{"compound": "WN (tungsten nitride)", "space_group": "Pm3̄m", "system": "Fᵢ diffusion, at rest F takes a site of N and pushes that atom out", "method": "r2SCAN + harmonic transition-state theory", "remark": "not checked against measurements; the lowest interstitial has a host atom off its site, which may take a high barrier to reach; in the undisturbed crystal it would dissolve less, bind to vacancies much more strongly and perhaps move faster; a lower path may have been missed; most of the impurity would be trapped at vacancies, so a measured diffusivity would be lower; reaching this path from the most stable site may cost more", "log10 D_0 (D_0 in m²/s, T = 400 °C)": -6.8}
{"compound": "Ti₂CN", "space_group": "I4₁/amd", "system": "Hᵢ diffusion, no tunneling, in the slowest direction, within the (001) plane", "method": "r2SCAN+rVV10 + harmonic transition-state theory on rescaled r2SCAN geometries and vibrations", "remark": "not checked against measurements; most of the impurity would be trapped at vacancies, so a measured diffusivity would be lower", "log10 D_0 (D_0 in m²/s, T = 400 °C)": -6.4}